First-principles data

r²SCAN+rVV10 gives AlMe2Cl adsorbed on bare Mo(110) (coverage 0.89 per nm², intact) (remark: at best metastable, as a reacted form is lower in r2SCAN+rVV10) a shortest bond from adsorbate Al to surface Mo of 2.71 Å, a shortest bond from adsorbate Cl to surface Mo of 2.60 Å, a largest change in Al-Cl bond length on adsorption of 0.186 Å, a largest change in Al-C bond length on adsorption of 0.046 Å and a largest change in C-H bond length on adsorption of 0.021 Å.